[DFT (PBE)] Mg2SnSiN4(1 0 0) slab (space group No. 82), 7.1 Å thick film: nearest-neighbor distance averaged over all atoms = 1.863 Å, vertical distance between the film's topmost and bottommost nuclei = 6.427 Å, shortest interatomic distance d_min = 1.716 Å
[PBE+D3(BJ)] Ga3Al3As2P4 (space group Cm) (remark: doubtful): effective mass of electrons = 0.36 m_e